Computed values

the elementary step SiIOC(CH3)(CHC(CH3)(O))* → SiOC(CH3)(CHC(CH3)(O))* + I* over the Co/Si-terminated CoSi(100) slab was studied in harmonic transition-state theory on RPBE//rev-vdW-DF2 (remark: close to its periodic image, so may depend on the cell's size), where its log10 of the forward rate constant in s⁻¹ at 200 °C equals 6.7, its log10 of the forward rate constant in s⁻¹ at 300 °C equals 7.8 and its log10 of the forward rate constant in s⁻¹ at 400 °C equals 8.5. Within harmonic transition-state theory on r²SCAN+rVV10//rev-vdW-DF2, the formation of SiN(C(CH3)(NCH3))(CH3)* and H* from SiHN(C(CH3)(NCH3))(CH3)* on the Si-terminated (011) facet of RhSi in the MnP structure (indexed with b < a < c) (remark: the same calculation in rev-vdW-DF2 missed its lab check on barriers) is found to have a log10 of the forward rate constant in s⁻¹ at 200 °C of 9.5, a log10 of the forward rate constant in s⁻¹ at 300 °C of 10.2, a log10 of the forward rate constant in s⁻¹ at 400 °C of 10.6 and a log₁₀(k_−1/s⁻¹), reverse step, per site with θ = 1 for each reacting adsorbate, T = 300 °C of 10.0. the dissociation step Mo(NH)F5(ad) → MoF5(ad) + NH(ad) on β-Mo2N(001) with mixed Mo/N termination was studied in harmonic transition-state theory on optB88-vdW//rev-vdW-DF2 (remark: the same calculation in rev-vdW-DF2 missed its lab check on barriers), where its log10 of the forward rate constant in s⁻¹ at 200 °C equals 9.2, its log10 of the forward rate constant in s⁻¹ at 300 °C equals 9.7, its log10 of the forward rate constant in s⁻¹ at 400 °C equals 10.0 and its log₁₀(k_−1/s⁻¹), reverse step, per site with θ = 1 for each reacting adsorbate, T = 300 °C equals -6.0. Within harmonic transition-state theory on rev-vdW-DF2, the reaction TiCl4* + SiH3* → TiCl3* + SiH3Cl* on Si-terminated C54-TiSi2(111) (remark: this method missed its lab check on barriers; further bonds break past the saddle) is found to have a log10 of the forward rate constant in s⁻¹ at 200 °C, per site at unit coverages of 7.9, a log10 of the forward rate constant in s⁻¹ at 300 °C, per site at unit coverages of 8.6 and a log10 of the forward rate constant in s⁻¹ at 400 °C, per site at unit coverages of 9.1. the elementary step ScHI2* + H* → ScI2* + H2* on Al/Sc-terminated Al3Sc(111) was studied in harmonic transition-state theory on RPBE//rev-vdW-DF2 (remark: the saddle is only one stage's, and another may be higher; DFT didn't follow the whole path), where its log10 of the forward rate constant in s⁻¹ at 200 °C, per site at unit coverages equals 5.4, its log10 of the forward rate constant in s⁻¹ at 300 °C, per site at unit coverages equals 6.8, its log10 of the forward rate constant in s⁻¹ at 400 °C, per site at unit coverages equals 7.8 and its log₁₀(k_−1/s⁻¹), reverse step, per site with θ = 1 for each reacting adsorbate, T = 300 °C equals 9.8. splitting of chemisorbed HCHO into adsorbed CH2 and an oxygen adatom on Si-terminated TaSi2(10-12) was studied in harmonic transition-state theory on r²SCAN+rVV10//rev-vdW-DF2 (remark: the same calculation in rev-vdW-DF2 missed its lab check on barriers; the surface itself rearranges), where its log10 of the forward rate constant in s⁻¹ at 200 °C equals 4.3, its log10 of the forward rate constant in s⁻¹ at 300 °C equals 5.9, its log10 of the forward rate constant in s⁻¹ at 400 °C equals 7.0, its log₁₀(k_−1/s⁻¹), reverse step, per site with θ = 1 for each reacting adsorbate, T = 300 °C equals -7.0 and its log10 of the fraction of gas-phase collisions with the surface that lead to reaction at 300 °C equals 0.0. Within harmonic transition-state theory on r²SCAN+rVV10//rev-vdW-DF2, the reaction SiCl2I* → SiClI* + Cl* on Ru/Si-terminated CsCl-type RuSi(110) (remark: the same calculation in rev-vdW-DF2 missed its lab check on barriers; the saddle has no imaginary mode on a rigid slab) is found to have a log10 of the forward rate constant in s⁻¹ at 200 °C of 4.0, a log10 of the forward rate constant in s⁻¹ at 300 °C of 5.6, a log10 of the forward rate constant in s⁻¹ at 400 °C of 6.7 and a log₁₀(k_−1/s⁻¹), reverse step, per site with θ = 1 for each reacting adsorbate, T = 300 °C of 11.3. Within harmonic transition-state theory on optB88-vdW//rev-vdW-DF2, AlClI* → AlCl* + I* on Al/Rh-terminated RhAl(110) (remark: the same calculation in rev-vdW-DF2 missed its lab check on barriers; a pose with a barely broken bond is lower; DFT didn't follow the whole path) is found to have a log10 of the forward rate constant in s⁻¹ at 200 °C of 11.8, a log10 of the forward rate constant in s⁻¹ at 300 °C of 11.9 and a log10 of the forward rate constant in s⁻¹ at 400 °C of 11.9. loss of one H from AlH2(N(CH3)3)* to form AlH(N(CH3)3)* and H* on Al-terminated RuAl(100) was studied in harmonic transition-state theory on rev-vdW-DF2 (remark: this method missed its lab check on barriers), where its log10 of the forward rate constant in s⁻¹ at 200 °C equals 4.0, its log10 of the forward rate constant in s⁻¹ at 300 °C equals 5.7, its log10 of the forward rate constant in s⁻¹ at 400 °C equals 6.9 and its log₁₀(k_−1/s⁻¹), reverse step, per site with θ = 1 for each reacting adsorbate, T = 300 °C equals 10.5. the reaction Cu(P(CH3)3)(Cp)* → Cu(Cp)* + P(CH3)3* on Al-terminated θ-CuAl2(001) was studied in harmonic transition-state theory on optB88-vdW//rev-vdW-DF2 (remark: the same calculation in rev-vdW-DF2 missed its lab check on barriers), where its log10 of the forward rate constant in s⁻¹ at 200 °C equals 8.8, its log10 of the forward rate constant in s⁻¹ at 300 °C equals 9.5, its log10 of the forward rate constant in s⁻¹ at 400 °C equals 9.9, its log₁₀(k_−1/s⁻¹), reverse step, per site with θ = 1 for each reacting adsorbate, T = 300 °C equals 5.7 and its log10 of the fraction of gas-phase collisions with the surface that lead to reaction at 300 °C equals 0.0. Within harmonic transition-state theory on optB88-vdW//rev-vdW-DF2, the elementary step RuCl4* + Al* → RuCl3* + AlCl* on Ru(0001) (remark: the same calculation in rev-vdW-DF2 missed its lab check on barriers; further bonds break past the saddle) is found to have a log10 of the forward rate constant in s⁻¹ at 200 °C, per site at unit coverages of 9.7, a log10 of the forward rate constant in s⁻¹ at 300 °C, per site at unit coverages of 10.3, a log10 of the forward rate constant in s⁻¹ at 400 °C, per site at unit coverages of 10.6 and a log₁₀(k_−1/s⁻¹), reverse step, per site with θ = 1 for each reacting adsorbate, T = 300 °C of 6.2. the reaction Ni(tmeda)Cl2* → Ni(CH3N(CH3)CH2CHN(CH3)CH3)Cl2* + H* on Al/Ni-terminated NiAl(110) precovered with 12.2 Al per nm² (1.64 nm² cell, tmeda: tetramethylethylenediamine) was studied in harmonic transition-state theory on optB88-vdW//rev-vdW-DF2 (remark: the same calculation in rev-vdW-DF2 missed its lab check on clean surfaces' barriers; an adsorbed state may be short-lived; it may split as it lands; the surface itself rearranges; only an estimate, as no saddle converged; may be too fast, as any rise to the separated fragments isn't counted), where its log10 of the forward rate constant in s⁻¹ at 200 °C equals 5.3, its log10 of the forward rate constant in s⁻¹ at 300 °C equals 6.8 and its log10 of the forward rate constant in s⁻¹ at 400 °C equals 7.9. the surface step SiN(ads) → N(ads) + Si(ads) on CoSi2(111) with Si termination was studied in harmonic transition-state theory on rev-vdW-DF2 (remark: this method missed its lab check on barriers; the surface itself rearranges), where its log10 of the forward rate constant in s⁻¹ at 200 °C equals -0.7, its log10 of the forward rate constant in s⁻¹ at 300 °C equals 1.6, its log10 of the forward rate constant in s⁻¹ at 400 °C equals 3.3 and its log₁₀(k_−1/s⁻¹), reverse step, per site with θ = 1 for each reacting adsorbate, T = 300 °C equals 8.9. Within harmonic transition-state theory on RPBE//rev-vdW-DF2, COH(a) → OH(a) + C(a) on the rhodium (111) surface is found to have a log10 of the forward rate constant in s⁻¹ at 200 °C of -6.2, a log10 of the forward rate constant in s⁻¹ at 300 °C of -2.9, a log10 of the forward rate constant in s⁻¹ at 400 °C of -0.6 and a log₁₀(k_−1/s⁻¹), reverse step, per site with θ = 1 for each reacting adsorbate, T = 300 °C of 4.5. the reaction SiN(CH3)2* + H* → HN(CH3)2* + Si* on Si-terminated NiSi2(111) was studied in harmonic transition-state theory on optB88-vdW//rev-vdW-DF2 (remark: the same calculation in rev-vdW-DF2 missed its lab check on barriers; the saddle is only one stage's, and another may be higher; DFT didn't follow the whole path), where its log10 of the forward rate constant in s⁻¹ at 200 °C, per site at unit coverages equals 4.1, its log10 of the forward rate constant in s⁻¹ at 300 °C, per site at unit coverages equals 5.8, its log10 of the forward rate constant in s⁻¹ at 400 °C, per site at unit coverages equals 7.0 and its log₁₀(k_−1/s⁻¹), reverse step, per site with θ = 1 for each reacting adsorbate, T = 300 °C equals 6.7. the elementary step Ti(NH)I4* + H* → Ti(NH)I3* + HI* on N/Ti-terminated TiN(100) was studied in harmonic transition-state theory on rev-vdW-DF2 (remark: this method missed its lab check on barriers; the barrier may be too low, as DFT didn't follow the whole path), where its log10 of the forward rate constant in s⁻¹ at 200 °C, per site at unit coverages equals 0.7, its log10 of the forward rate constant in s⁻¹ at 300 °C, per site at unit coverages equals 2.9, its log10 of the forward rate constant in s⁻¹ at 400 °C, per site at unit coverages equals 4.4 and its log₁₀(k_−1/s⁻¹), reverse step, per site with θ = 1 for each reacting adsorbate, T = 300 °C equals 3.5. Within harmonic transition-state theory on rev-vdW-DF2, cyclo[CH(SiI3)CHCHCHCH](ads) → cyclo[CH(SiI2)CHCHCHCH](ads) + I(ads) over Si-terminated Mo3Si (110) (remark: this method missed its lab check on barriers) is found to have a log10 of the forward rate constant in s⁻¹ at 200 °C of 8.3, a log10 of the forward rate constant in s⁻¹ at 300 °C of 9.1, a log10 of the forward rate constant in s⁻¹ at 400 °C of 9.6, a log₁₀(k_−1/s⁻¹), reverse step, per site with θ = 1 for each reacting adsorbate, T = 300 °C of 1.1 and a log10 of the fraction of gas-phase collisions with the surface that lead to reaction at 300 °C of 0.0. Within harmonic transition-state theory on optB88-vdW//rev-vdW-DF2, the loss of one Cl atom from adsorbed MoCl5 to the Mo(110) surface, leaving MoCl4* and Cl*, at a CH3 precoverage of 7.1 per nm² (cell cross-section 1.12 nm^2) (remark: the same calculation in rev-vdW-DF2 missed its lab check on clean surfaces' barriers; the layer rearranges into a higher form than its reference, and a lower one may exist; may be too fast, as any rise to the separated fragments isn't counted) is found to have a log10 of the forward rate constant in s⁻¹ at 200 °C of 7.6, a log10 of the forward rate constant in s⁻¹ at 300 °C of 8.5, a log10 of the forward rate constant in s⁻¹ at 400 °C of 9.1 and a log10 of the reactive uptake coefficient at 300 °C, excluding site blocking by the layer of 0.0. Within harmonic transition-state theory on optB88-vdW//rev-vdW-DF2, OC(O)C(O)O* dissociation to 2 CO2* on Cu(111) (remark: the same calculation in rev-vdW-DF2 missed its lab check on barriers) is found to have a log10 of the forward rate constant in s⁻¹ at 200 °C of 7.2, a log10 of the forward rate constant in s⁻¹ at 300 °C of 8.5, a log10 of the forward rate constant in s⁻¹ at 400 °C of 9.5 and a log₁₀(k_−1/s⁻¹), reverse step, per site with θ = 1 for each reacting adsorbate, T = 300 °C of -3.9. CHNH2* → NH2* + CH* on the Si-terminated TiSi(210) surface (b < c < a) was studied in harmonic transition-state theory on r²SCAN+rVV10//rev-vdW-DF2 (remark: the same calculation in rev-vdW-DF2 missed its lab check on barriers), where its log10 of the forward rate constant in s⁻¹ at 200 °C equals 2.0, its log10 of the forward rate constant in s⁻¹ at 300 °C equals 4.1, its log10 of the forward rate constant in s⁻¹ at 400 °C equals 5.5 and its log₁₀(k_−1/s⁻¹), reverse step, per site with θ = 1 for each reacting adsorbate, T = 300 °C equals 1.4. the elementary step CHCHCHCCHCHO* + O* → CHCHCHCCHCO* + OH* on Ir(111) was studied in harmonic transition-state theory on r²SCAN+rVV10//rev-vdW-DF2 (remark: the same calculation in rev-vdW-DF2 missed its lab check on barriers), where its log10 of the forward rate constant in s⁻¹ at 200 °C, per site at unit coverages equals -4.2, its log10 of the forward rate constant in s⁻¹ at 300 °C, per site at unit coverages equals -1.2, its log10 of the forward rate constant in s⁻¹ at 400 °C, per site at unit coverages equals 1.0 and its log₁₀(k_−1/s⁻¹), reverse step, per site with θ = 1 for each reacting adsorbate, T = 300 °C equals -4.0. Within harmonic transition-state theory on r²SCAN+rVV10//rev-vdW-DF2, the reaction Ir(Me-amd)(CO)* → Ir(Me-amd)* + CO* on Al/Ir-terminated IrAl(110) (Me-amd: N,N'-dimethylacetamidinate) (remark: the same calculation in rev-vdW-DF2 missed its lab check on barriers) is found to have a log10 of the forward rate constant in s⁻¹ at 200 °C of 1.0, a log10 of the forward rate constant in s⁻¹ at 300 °C of 3.1, a log10 of the forward rate constant in s⁻¹ at 400 °C of 4.6 and a log₁₀(k_−1/s⁻¹), reverse step, per site with θ = 1 for each reacting adsorbate, T = 300 °C of 5.5. the step in which adsorbed Al(CH3)3 and adsorbed TiI4 react to give adsorbed Al(CH3)3I and adsorbed TiI3 on Al-terminated Al3Ti(110) was studied in harmonic transition-state theory on RPBE//rev-vdW-DF2 (remark: close to its periodic image, so may depend on the cell's size; the path may rise further; a much lower path may exist; only an estimate, as no saddle converged), where its log10 of the forward rate constant in s⁻¹ at 200 °C, per site at unit coverages equals -5.7, its log10 of the forward rate constant in s⁻¹ at 300 °C, per site at unit coverages equals -2.4, its log10 of the forward rate constant in s⁻¹ at 400 °C, per site at unit coverages equals -0.2 and its log₁₀(k_−1/s⁻¹), reverse step, per site with θ = 1 for each reacting adsorbate, T = 300 °C equals -4.7. SiFN(CH3)2* → SiN(CH3)2* + F* on the Si-terminated tetragonal WSi2(112) surface was studied in harmonic transition-state theory on rev-vdW-DF2 (remark: this method missed its lab check on barriers), where its log10 of the forward rate constant in s⁻¹ at 200 °C equals 5.0, its log10 of the forward rate constant in s⁻¹ at 300 °C equals 6.5, its log10 of the forward rate constant in s⁻¹ at 400 °C equals 7.6 and its log₁₀(k_−1/s⁻¹), reverse step, per site with θ = 1 for each reacting adsorbate, T = 300 °C equals 4.2. the step H2O* + I* → HI* + OH* on the Al-terminated γ-TiAl(110) surface was studied in harmonic transition-state theory on optB88-vdW//rev-vdW-DF2 (remark: the same calculation in rev-vdW-DF2 missed its lab check on barriers; a lower minimum lies just before the saddle), where its log10 of the forward rate constant in s⁻¹ at 200 °C, per site at unit coverages equals 7.1, its log10 of the forward rate constant in s⁻¹ at 300 °C, per site at unit coverages equals 7.8 and its log10 of the forward rate constant in s⁻¹ at 400 °C, per site at unit coverages equals 8.4. Within harmonic transition-state theory on optB88-vdW//rev-vdW-DF2, the elementary step C2H5* + O* → C2H4* + OH* on Pt(111) (remark: the same calculation in rev-vdW-DF2 missed its lab check on barriers) is found to have a log10 of the forward rate constant in s⁻¹ at 200 °C, per site at unit coverages of -0.4, a log10 of the forward rate constant in s⁻¹ at 300 °C, per site at unit coverages of 1.8, a log10 of the forward rate constant in s⁻¹ at 400 °C, per site at unit coverages of 3.3 and a log₁₀(k_−1/s⁻¹), reverse step, per site with θ = 1 for each reacting adsorbate, T = 300 °C of 0.6. Within harmonic transition-state theory on optB88-vdW//rev-vdW-DF2, the SiClI2* → SiI2* + Cl* step on the Si-terminated PtSi(011) slab (axes b < a < c) (remark: the same calculation in rev-vdW-DF2 missed its lab check on barriers; a bond is so stretched that an adsorbate may be little more than its pieces; an earlier saddle may be higher; further bonds break past the saddle) is found to have a log10 of the forward rate constant in s⁻¹ at 200 °C of 12.1, a log10 of the forward rate constant in s⁻¹ at 300 °C of 12.2 and a log10 of the forward rate constant in s⁻¹ at 400 °C of 12.3.